DFT results

rhombohedral CaGeTe2 (No. 166), P_Te, 1 out of 14 / AM05 (remark: doubtful: it includes the strain energy of another functional's geometry) / substitution energy E_sub 1.4 eV
monoclinic Ba2V3O9 (No. 4), W_V (site 2 of 3), 1 out of 6 / PBEsol / substitution energy E_sub 1.2 eV
orthorhombic Sr2RuCo3Ge4 (No. 21), Al_Ge (next to 4 Co), 1 out of 12 / PBEsol (remark: doubtful: it relaxed to a cell whose proportions differ from the given one's by over 8%) / substitution energy E_sub 0.7 eV
Ti6Co7Al16 (Fm-3m), Mn substituting for Co (site 1 of 2), 1 in 7 / MACE-MPA-0 (machine-learned potential) / substitution energy E_sub 1.3 eV
rhombohedral Mg2AuZn3 (No. 166), Cd_Mg, 1 out of 8 / LDA (remark: doubtful: it includes the strain energy of another functional's geometry) / substitution energy E_sub 0.5 eV
monoclinic SrIr5Zn7 (No. 5), Mg_Zn (next to 4 Ir and 6 Zn), 1 out of 14 / r2SCAN / substitution energy E_sub 0.1 eV
orthorhombic Cu3AsS4 (No. 31), Fe_As, 1 out of 4 / PBEsol / substitution energy E_sub -0.6 eV
LaIr4Zn8 (C2/m), Hg substituting for Zn (next to 4 Ir and 6 Zn), 1 in 16 / r2SCAN / substitution energy E_sub 1.1 eV
trigonal TiSn3S6Te2 (No. 156), P_S (site 3 of 6), 1 out of 24 / r2SCAN+D3(BJ) / substitution energy E_sub 1.8 eV
Sc2Rh3Sn2 (R3m), Bi substituting for Sn (11-fold site), 1 in 8 / TM (remark: doubtful: it includes the strain energy of another functional's geometry) / substitution energy E_sub 0.4 eV
Mg2Sc6C (Fm-3m), B substituting for C, 1 in 4 / HSE06 / substitution energy E_sub 1.1 eV
ScZr5Ru4 (P4/mmm), Ta substituting for Zr (site 3 of 3), 1 in 20 / r2SCAN / substitution energy E_sub 0.7 eV
RbLiCrO4 (P63), S substituting for O (5-fold site), 1 in 24 / PBEsol / substitution energy E_sub 2.6 eV
orthorhombic Ni5Al3 (No. 65), Pt_Ni (next to 6 Al and 7 Ni), 1 out of 20 / OFR2 (remark: doubtful: it includes the strain energy of another functional's geometry) / substitution energy E_sub -0.6 eV
CaAl2O4 (P21/m), Ni substituting for Ca, 1 in 4 / r2SCAN / substitution energy E_sub 5.9 eV
monoclinic Mg3Pb5S7Se (No. 8), Te_S (site 7 of 7), 1 out of 21 / r2SCAN+rVV10 / substitution energy E_sub 1.1 eV
Th5Pb4 (P63/mcm), Sb substituting for Pb (9-fold site), 1 in 16 / HSE06 / substitution energy E_sub -1.2 eV
monoclinic Ca2MnSbO6 (No. 11), Pt_Mn, 1 out of 4 / optB88-vdW (remark: not the ground state; doubtful: it includes the strain energy of another functional's geometry) / substitution energy E_sub 4.0 eV
monoclinic Sr4GaBi (No. 15), Ge_Bi, 1 out of 4 / HSE06 / substitution energy E_sub 1.1 eV
B2 cobalt aluminide (No. 221), Li_Co, 1 out of 16 / SCAN (remark: doubtful: it includes the strain energy of another functional's geometry) / substitution energy E_sub 1.5 eV
Y2AgZn4Al3 (C222), Mg substituting for Zn (site 2 of 3), 1 in 12 / HSE06 (remark: doubtful: it includes the strain energy of another functional's geometry) / substitution energy E_sub 0.5 eV
triclinic Sc6P3As2Sb (No. 2), Mg_Sc (next to 2 As, 3 P and 1 Sb), 1 out of 18 / PET-OMat-S (machine-learned potential) / substitution energy E_sub 2.2 eV
monoclinic Cu2SiS3 (Cc), Sn substituting for Si, 1 in 6 / HSE06 (remark: doubtful: it includes the strain energy of another functional's geometry) / substitution energy E_sub 1.0 eV
BaUO4 (Pbcm), Pb substituting for Ba, 1 in 4 / SevenNet-0 (machine-learned potential) / substitution energy E_sub 4.3 eV